DFT results

| compound | symmetry | system | theory | remark | result |
|---|---|---|---|---|---|
| PdAgZnAl | P-43m | - | HSE06 | doubtful: it includes the strain energy of another functional's geometry | formation energy from the elements -0.49 eV atom⁻¹ |
| monoclinic Mo2SSe3 | Cm | at a pressure of 1.5 GPa | rev-vdW-DF2 | - | cell volume per atom 19.7 Å³/atom |
| monoclinic Hg4SnTe4Se | Cm | - | PET-OMat-S+D3(BJ) (machine-learned potential) | - | formation energy from the elements -0.09 eV atom⁻¹ |
| orthorhombic AgCoNi2 | Imm2 | - | r²SCAN | - | density of states N(E) averaged over approximately EF ± 0.2 eV 0.915 states/eV per atom; Fermi-surface average of vF 2.879 10⁵ m/s; spin polarization near the Fermi level -68.93 %; max. atomic spin moment ms 1.966 Bohr magnetons |
| tetragonal La2Rh4FeBi3 | P-4m2 | - | r²SCAN | not the ground state | speed of sound (shear waves, polycrystal) 1.513 km s⁻¹; θD from the mean sound velocity 181.6 K |
| double perovskite Ca2LaTaO6 | - | - | r²SCAN | - | computed smallest direct gap 4.618 eV |
| trigonal PtTiNb2S8 | P3m1 | at a pressure of 3 GPa | optB88-vdW | - | computed band gap 0.00 eV |
| trigonal Mn6CN2 | P-31m | at a pressure of 10 GPa | r²SCAN | doubtful | bulk modulus 235 GPa |